Calculated properties

InAl2CNO in R-3m, rhombohedral was studied in GGA-PBEsol, where its lowest Γ-point phonon frequency excluding acoustic modes (imaginary reported as negative) equals 67.43 1/cm.
Within r²SCAN, V5Pt in C2/m, monoclinic is found to have a lowest Γ-point phonon frequency excluding acoustic modes (imaginary reported as negative) of 144.2 1/cm.
Within GGA-PBEsol, Zr2Ta2SiGe in Imma (-1% biaxial strain in the (001) plane) is found to have a lowest Γ-point phonon frequency excluding acoustic modes (imaginary reported as negative) of 58.90 1/cm.
Within WC, MgGaBi in F-43m, cubic is found to have a lowest Γ-point phonon frequency excluding acoustic modes (imaginary reported as negative) of 62.88 1/cm.
Within r2SCAN+rVV10, CaInSCl in R3m is found to have a lowest Γ-point phonon frequency excluding acoustic modes (imaginary reported as negative) of 61.36 1/cm.
Cd4HgSTe4 in R3m, rhombohedral was studied in GGA-PBEsol, where its lowest Γ-point phonon frequency excluding acoustic modes (imaginary reported as negative) equals 18.47 1/cm, its isotropic average of the lattice thermal conductivity tensor at 300 K equals 1.808 W/m·K, its 300 K lattice thermal conductivity (LTC) transverse to the c axis equals 2.062 W/m·K and its directionally averaged lattice thermal conductivity at 300 K without isotope scattering equals 1.822 W/m·K.
Ba2Au3Pb in Pmm2, orthorhombic (with the lattice vectors of Ba2Au3Ge) was studied in GGA-PBEsol, where its lowest Γ-point phonon frequency excluding acoustic modes (imaginary reported as negative) equals 26.62 1/cm.
Within GGA-PBEsol, RbKS in P42/mmc is found to have a lowest Γ-point phonon frequency excluding acoustic modes (imaginary reported as negative) of 60.05 1/cm, an average electronic part of the relative permittivity of 3.225, an isotropic average of the lattice thermal conductivity tensor at 300 K of 1.520 W/m·K, a 300 K lattice thermal conductivity (LTC) transverse to the c axis of 1.602 W/m·K, a c-axis component of the lattice thermal conductivity tensor at 300 K of 1.354 W/m·K and a directionally averaged lattice thermal conductivity at 300 K without isotope scattering of 1.523 W/m·K.